PET-OMAD-S (machine-learned potential) run on Si2CGe (Pmn2_1, orthorhombic), under biaxial strain of -0.75% in the (001) plane finished: V/N = 14.5 Å³/atom
DFT-PBEsol run on Ni3GeSi2 (Pmm2, orthorhombic), under biaxial strain of +2% in the (001) plane finished: mean density of states in a window of roughly ±0.4 eV centred on E_F = 0.313 states/eV per atom